elementary step H₂O* ⟶ OH* + H* on a Ru(0001) surface precovered with 2,3-dimethylbutadiene at 1.3 nm⁻², 1.59 nm² cell, dmbd: 2,3-dimethylbutadiene / harmonic transition-state theory on RPBE//rev-vdW-DF2 / log10 k_fwd (s⁻¹) at 200 °C: 6.6 / log10 k_fwd (s⁻¹) at 300 °C: 7.6 / log10 k_fwd (s⁻¹) at 400 °C: 8.4 / log10 of the reverse rate coefficient in s⁻¹ per surface site at 300 °C, for unit coverages of the reacting species: 5.0
step in which adsorbed CH₂CHCHCH₂ and adsorbed O react to give adsorbed CH₂CHCHCH and adsorbed OH on Rh(100) / harmonic transition-state theory on optB88-vdW//rev-vdW-DF2 (remark: the same calculation in rev-vdW-DF2 missed its lab check on barriers) / lg(k_f/s⁻¹) at 200 °C, site-normalised, unit coverages: 0.8 / lg(k_f/s⁻¹) at 300 °C, site-normalised, unit coverages: 2.7 / lg(k_f/s⁻¹) at 400 °C, site-normalised, unit coverages: 4.1 / log10 of the reverse rate coefficient in s⁻¹ per surface site at 300 °C, for unit coverages of the reacting species: 3.4
reaction HCOOH* → HCO* + OH* on Ir(111) precovered with 2.5 Me-amd per nm², 1.61 nm² cell, Me-amd: N,N'-dimethylacetamidinate / harmonic transition-state theory on RPBE//rev-vdW-DF2 / log10 k_fwd (s⁻¹) at 200 °C: -0.9 / log10 k_fwd (s⁻¹) at 300 °C: 1.0 / log10 k_fwd (s⁻¹) at 400 °C: 2.4 / log10 of the reverse rate coefficient in s⁻¹ per surface site at 300 °C, for unit coverages of the reacting species: 7.0
the reaction Mo(PF2)(PF3)3* → Mo(PF2)(PF3)2* + PF3* on Mo(110) / harmonic transition-state theory on rev-vdW-DF2 (remark: this method missed its lab check on barriers; no saddle, as the path falls straight to the products) / log10 k_fwd (s⁻¹) at 200 °C: 11.3 / log10 k_fwd (s⁻¹) at 300 °C: 11.7 / log10 k_fwd (s⁻¹) at 400 °C: 12.0 / log10 of the reverse rate coefficient in s⁻¹ per surface site at 300 °C, for unit coverages of the reacting species: 8.3
the reaction Al(acac)Cl* → Al(acac)* + Cl* on Al-terminated NiAl(100), acac: acetylacetonate / harmonic transition-state theory on r2SCAN+rVV10//rev-vdW-DF2 (remark: the same calculation in rev-vdW-DF2 missed its lab check on barriers; an earlier saddle may be higher) / log10 k_fwd (s⁻¹) at 200 °C: 4.3 / log10 k_fwd (s⁻¹) at 300 °C: 5.9 / log10 k_fwd (s⁻¹) at 400 °C: 6.9 / log10 of the reverse rate coefficient in s⁻¹ per surface site at 300 °C, for unit coverages of the reacting species: 10.5
CH₂CHCHCH* → CHCHCHCH* + H* on Hf/N-terminated HfN(100) / harmonic transition-state theory on optB88-vdW//rev-vdW-DF2 (remark: the same calculation in rev-vdW-DF2 missed its lab check on barriers) / log10 k_fwd (s⁻¹) at 200 °C: 3.1 / log10 k_fwd (s⁻¹) at 300 °C: 4.8 / log10 k_fwd (s⁻¹) at 400 °C: 6.0 / log10 of the reverse rate coefficient in s⁻¹ per surface site at 300 °C, for unit coverages of the reacting species: 5.0
AlHF* → AlF* + H* on Al/Ru-terminated RuAl(110) / harmonic transition-state theory on RPBE//rev-vdW-DF2 / log10 k_fwd (s⁻¹) at 200 °C: 12.0 / log10 k_fwd (s⁻¹) at 300 °C: 12.2 / log10 k_fwd (s⁻¹) at 400 °C: 12.4